First-principles data

r²SCAN run on rhombohedral Sr6Cr9O2S22 in R-3 finished: spontaneous magnetization = 0.29 T, spin polarization at E_F = 98 %
r2SCAN+rVV10 run on rhombohedral Rb3Ce3PaTe8 in R-3m finished: spontaneous magnetization = 0.074 T